DFT results

Within r2SCAN, ScPd2Al (space group P4/mmm) is found to have a per-atom electron population of the occupied Sc(3d) states of 1.7, a scandium 3d band centre (filled states only, Fermi level at zero) of -2.58 eV, a per-atom electron population of the occupied Pd(4d) states of 9.3, a palladium 4d band centre (filled states only, Fermi level at zero) of -3.86 eV, a per-atom electron population of the occupied Al(3p) states of 2.3 and an aluminum 3p band centre (filled states only, Fermi level at zero) of -3.84 eV.

Within r2SCAN, K2Cu3P4O12F4 (space group P21/c) is found to have a hole effective mass along b of 1.9 mₑ.